Cs2AgAu (Fm-3m), element: Ag; r²SCAN+rVV10; lowest frequency by r2SCAN with dispersion forces among the optical phonons at the zone's centre and the waves that double the cell: 10 cm⁻¹